MnSc7W12O48 (P1) | PBE0 | formation energy -2.6 eV/atom
Y4Mg3In (R-3m, #166) | DFT-r2SCAN | formation energy -0.3 eV/atom
La2NiZn (P21/m) | DFT-r2SCAN | formation energy -0.3 eV/atom
Mg2Zr3Pd3 (P6_3/mcm, #193) | DFT-r2SCAN | formation energy -0.6 eV/atom
Zr5CuIn3 (P-62m, #189), no spin | DFT-r2SCAN | formation energy -0.3 eV/atom
Ti2VO6 (P42/mnm) | DFT-HSE06 | formation energy -3.0 eV/atom
V7Ge (Im-3m, #229) | DFT-r2SCAN | formation energy -0.2 eV/atom
La11Au12SnBi16 (P-4) | HSEsol | formation energy -0.9 eV/atom